α-cristobalite SiO2(101) with 4.9 single silanols per nm², band of the symmetric C-H stretch of CH2 bonded to two C (one mode per cell) at the reacting site after the step O-H* + Ru(EtCp)(dmpd) → O-Ru(EtCp)* + Hdmpd (dmpd = 2,4-dimethylpentadienyl), 1.6 nm² cell by rev-vdW-DF2 (remark: the product may have lower forms) → mean length of the stretching bonds 1.108 Å
rutile TiO₂, complex of F at the O position and F at the O position, charge +2, atom: Ti with 5 O at 1.84 to 1.94 Å and 1 F at 2.11 Å, 2.1 Å from the defect by r²SCAN → Bader charge of Ti (ground state) 2.34 e, change in the Bader charge of Ti (from the perfect crystal) 0.00 e
tetragonal TiAl₃ in I4/mmm, no. 139, H trapped at a vacancy of Al, the lowest of the inequivalent Al sites, H next to 2 Ti and 2 Al, including the vacancy's formation, H taken from H2 gas, removed Al referred to the pure element by RPBE on rescaled r2SCAN geometries (remark: not checked against measurements) → solution energy (without zero-point energy) 2.11 eV, solution energy (with zero-point energy from r2SCAN) 2.11 eV
Ge(100)-p(2×2) + 6.3 O/nm², adsorbed on the bare buckled-dimer surface, reaction H2O(g) → O(surface) + H2(g), 1.28 nm² cell by rev-vdW-DF2//r2SCAN+rVV10 (remark: r2SCAN+rVV10 missed its lab check on metals; a rebuilt layer, which a real surface needn't reach) → mean reaction energy (from zero up to this coverage) -0.24 eV